DFT results

Within HSE06, chlorine replacing oxygen (Cl_O) in orthorhombic LaYO₃ in #62 (8d site (0.19, 0.57, 0.69)) (remark: further charges may be stable) is found to have a FWHM at 300 K of the luminescence from hole capture by a centre of charge 0 of 0.68 eV. Within r2SCAN with HSE06 band edges, Sr on Rb's site in Rb2Pt(CN)4 in Imma (site 4e at 0 0.25 0.72) (remark: further charges may be stable) is found to have a no. of unpaired electrons for defect charge +1 of 0.00 and a no. of unpaired electrons for defect charge 0 of 1.